* CsMgZnBO₃Br₂ (R3): PBE0 bulk modulus 34 GPa